First-principles data

Compound	Symmetry	Case	Theory	Remark	Result
Hf2TiVO8	C2/m	ε_biax = -2.4% in the (001) plane	PET-OMat-S (machine-learned potential)	-	energy relative to the unstrained cell 12.93 meV/atom; mean in-plane stress, positive in tension -7.509 GPa
α-GaAsO4	-	ε_biax = +3% in the (11-20) plane	MACE-MPA-0 (machine-learned potential)	-	energy relative to the unstrained cell 5.886 meV/atom; mean in-plane stress, positive in tension 2.013 GPa
Ni4SiGe3	Pm	+2% biaxial strain in the (001) plane	PET-OMAD-S (machine-learned potential)	-	energy relative to the unstrained cell 6.650 meV/atom; mean in-plane stress, positive in tension 4.074 GPa
ordered Mg0.5Zn0.5O	P-6m2	under biaxial strain of -1.5% in the (10-10) plane, other dimensions fixed	PET-OMAD-S (machine-learned potential)	-	energy relative to the unstrained cell 4.911 meV/atom; mean in-plane stress, positive in tension -4.866 GPa
GaBP2	P-4m2	under biaxial strain of -3% in the (001) plane, other dimensions fixed	DFT-PBEsol	-	energy relative to the unstrained cell 24.85 meV/atom; mean in-plane stress, positive in tension -9.125 GPa
TiVO4	P-421m	[110] axis strained uniaxially by -1.5%	SevenNet-l3i5 (machine-learned potential)	-	energy relative to the unstrained cell 2.503 meV/atom; uniaxial stress, positive in tension -5.227 GPa
Fe3CoNi2	P4/mmm	under biaxial strain of +2% in the (001) plane, other dimensions fixed	DFT-PBE	doubtful	energy relative to the unstrained cell 9.815 meV/atom
InGaN2	P3m1	+0.5% uniaxial strain along [0001]	DFT-PBEsol	-	energy relative to the unstrained cell 0.191 meV/atom; uniaxial stress, positive in tension 1.323 GPa
ScCu2GaO4	P312	ε_biax = +3% in the (0001) plane	PET-OMAD-S (machine-learned potential)	-	energy relative to the unstrained cell 14.81 meV/atom; mean in-plane stress, positive in tension 6.387 GPa
NbReS4	-	sheet, +4.8% biaxial strain in its plane	DFT-PBEsol	-	energy relative to the unstrained cell 62.57 meV/atom; mean in-plane stress, positive in tension 6.709 N/m; hole mass (harmonic mean over directions) 1.174 m_e
bromellite (BeO)	-	ε_biax = -0.5% in the (0001) plane	DFT (r2SCAN)	-	energy relative to the unstrained cell 0.633 meV/atom; mean in-plane stress, positive in tension -2.790 GPa
ordered Zr0.5Ti0.5O2	Cmmm	uniaxial strain ∥ [001]: +1.5%, transverse dimensions constant	DFT (LDA)	-	energy relative to the unstrained cell 3.756 meV/atom; uniaxial stress, positive in tension 7.015 GPa
Sr3HfTi2O9	P4/mmm	+1.6% biaxial strain in the (110) plane, other dimensions held	MACE-MPA-0+D3(BJ) (machine-learned potential)	-	energy relative to the unstrained cell 8.203 meV/atom; mean in-plane stress, positive in tension 6.207 GPa
ordered Ba0.5Ca0.5TiO3	P4mm	under biaxial strain of +3% in the (001) plane, other dimensions fixed	rigid-ion Morse (force field)	doubtful: it relaxed to a cell whose proportions differ from the given one's by over 8%	energy relative to the unstrained cell 23.57 meV/atom; mean in-plane stress, positive in tension 9.571 GPa
ordered In0.5Ga0.5P	P3m1	[0001] axis strained uniaxially by +2%	PBEsol+D3(BJ)	-	energy relative to the unstrained cell 4.001 meV/atom; uniaxial stress, positive in tension 2.892 GPa
Cs6OCl4	R-3c	+1% biaxial strain in the (0001) plane	DFT-PBE	-	energy relative to the unstrained cell 0.479 meV/atom; mean in-plane stress, positive in tension 0.196 GPa
GeSiO4	I-4	+2.25% biaxial strain in the (001) plane	DFT (r2SCAN)	-	energy relative to the unstrained cell 1.066 meV/atom; mean in-plane stress, positive in tension 0.899 GPa
W7Nb	P-4m2	+1.6% uniaxial strain along [100]	LAK	-	energy relative to the unstrained cell 5.982 meV/atom; uniaxial stress, positive in tension 7.310 GPa
LaYNb2O8	C2	[010] axis strained uniaxially by -0.5%	MACE-MPA-0 (machine-learned potential)	-	energy relative to the unstrained cell 0.140 meV/atom; uniaxial stress, positive in tension -0.679 GPa
NiAs2O6	P-31m	under biaxial strain of +2% in the (0001) plane, other dimensions fixed	MACE-MPA-0 (machine-learned potential)	-	energy relative to the unstrained cell 11.84 meV/atom; mean in-plane stress, positive in tension 8.802 GPa
TaVN2	Imm2	[010] axis strained uniaxially by -3%	DFT-PBE	-	energy relative to the unstrained cell 23.19 meV/atom; uniaxial stress, positive in tension -25.14 GPa
Bi2Se3O10	C2/c	under biaxial strain of -3.6% in the (001) plane, other dimensions fixed	DFT-PBE	-	energy relative to the unstrained cell 9.704 meV/atom; mean in-plane stress, positive in tension -2.636 GPa
Pt3PdSi4	Pm	-2.4% biaxial strain in the (001) plane, other dimensions held	PET-OMat-S (machine-learned potential)	-	energy relative to the unstrained cell 22.14 meV/atom; mean in-plane stress, positive in tension -10.17 GPa
ordered W0.5Mo0.5STe	P-6m2	[0001] axis strained uniaxially by -1%	PET-OMAD-S+D3(BJ) (machine-learned potential)	-	energy relative to the unstrained cell 0.638 meV/atom; uniaxial stress, positive in tension -1.102 GPa
Nb4AlN5	C2/m	ε_biax = -2% in the (100) plane	DFT-PBE	doubtful	energy relative to the unstrained cell 9.440 meV/atom
BO2N	-	2D slab, in-plane uniaxial ε = +1%, ⊥ shortest lattice translation	rev-vdW-DF2	-	energy relative to the unstrained cell 0.665 meV/atom; uniaxial stress, positive in tension 1.304 N/m
SnSeTe	-	sheet, +2.4% biaxial strain in its plane	DFT (r2SCAN)	doubtful	energy relative to the unstrained cell 10.24 meV/atom
ordered In0.25Sc0.5Al0.25N	P-4m2	under biaxial strain of +1.5% in the (001) plane, other dimensions fixed	DFT (r2SCAN)	-	energy relative to the unstrained cell 6.184 meV/atom; mean in-plane stress, positive in tension 4.842 GPa
KBiHf2O6	Pmm2	+1.5% uniaxial strain along [100]	DFT-PBEsol	-	energy relative to the unstrained cell 2.047 meV/atom; uniaxial stress, positive in tension 3.347 GPa
ZnSe	-	ε_biax = -1% in the (001) plane	RPBE	-	energy relative to the unstrained cell 0.891 meV/atom; mean in-plane stress, positive in tension -0.616 GPa
B2Nb2SO7	Cm	ε_biax = -3% in the (010) plane	PET-OMat-S (machine-learned potential)	-	energy relative to the unstrained cell 26.58 meV/atom; mean in-plane stress, positive in tension -14.37 GPa
ScBa2NbO6	P4/mmm	ε_biax = +1.6% in the (001) plane	DFT (LDA)	-	energy relative to the unstrained cell 7.686 meV/atom; mean in-plane stress, positive in tension 5.745 GPa